HSE06 gives L12 CrNi3 (Pm-3m, cubic) (+2% [001] uniaxial strain) (remark: doubtful) a strain energy per atom of 3.003 meV atom⁻¹ and a uniaxial stress (+ tensile, − compressive) of 1.042 GPa.
r2SCAN gives dolomite CaMgC2O6 (+0.5% [0001] uniaxial strain) a strain energy per atom of 0.028 meV atom⁻¹ and a uniaxial stress (+ tensile, − compressive) of 0.446 GPa.
SevenNet-l3i5 (machine-learned potential) gives LiNbO3-type zinc metastannate (under uniaxial strain of +2.25% in the [0001] direction, other dimensions fixed) a strain energy per atom of 4.159 meV atom⁻¹ and a uniaxial stress (+ tensile, − compressive) of 4.998 GPa.
rigid-ion Morse (force field) predicts that magnesium metagermanate ilmenite (under uniaxial strain of +1% in the [0001] direction, other dimensions fixed) has a strain energy per atom of 0.927 meV atom⁻¹ and a uniaxial stress (+ tensile, − compressive) of 2.956 GPa.
WC predicts that rock-salt lead telluride (Fm-3m, cubic) (under uniaxial strain of +2.25% in the [110] direction, other dimensions fixed) has a strain energy per atom of 4.139 meV atom⁻¹ and a uniaxial stress (+ tensile, − compressive) of 1.711 GPa.
MACE-MPA-0 (machine-learned potential) gives 27R-silicon carbide (R3m, rhombohedral) (-1.5% [1-100] uniaxial strain) a strain energy per atom of 3.022 meV atom⁻¹ and a uniaxial stress (+ tensile, − compressive) of -6.081 GPa.
MACE-MPA-0 (machine-learned potential) gives NaTl3Br4 (Cmmm, orthorhombic) (+2% [010] uniaxial strain) a strain energy per atom of 1.362 meV atom⁻¹ and a uniaxial stress (+ tensile, − compressive) of 0.575 GPa.
MACE-MPA-0 (machine-learned potential) gives ordered Si0.25Ge0.75O2 (P-4, tetragonal) ((001) biaxial strain, ε_∥ = +2.4%, ε_⊥ = 0) a strain energy per atom of 3.197 meV atom⁻¹ and a half-trace of the in-plane stress tensor (compression negative) of 1.265 GPa.
rVV10 predicts that ZrTiSnS6 (P3m1, trigonal) (-2% [11-20] uniaxial strain) has a strain energy per atom of 3.430 meV atom⁻¹ and a uniaxial stress (+ tensile, − compressive) of -2.529 GPa.
LDA gives K2YO6I (Fm-3m, cubic) (+1% equibiaxial strain in (001)) a strain energy per atom of 2.692 meV atom⁻¹ and a half-trace of the in-plane stress tensor (compression negative) of 3.047 GPa.
PET-MAD-S 1.6 (machine-learned potential) predicts that Zn2Hg4Se5Te (P3m1, trigonal) (+1% equibiaxial strain in (10-10)) has a strain energy per atom of 1.331 meV atom⁻¹ and a half-trace of the in-plane stress tensor (compression negative) of 0.750 GPa.
mBEEF predicts that ordered In0.5Al0.5P0.75As0.25 (P-4m2, tetragonal) (+3% [110] uniaxial strain) has a strain energy per atom of 5.154 meV atom⁻¹ and a uniaxial stress (+ tensile, − compressive) of 2.485 GPa.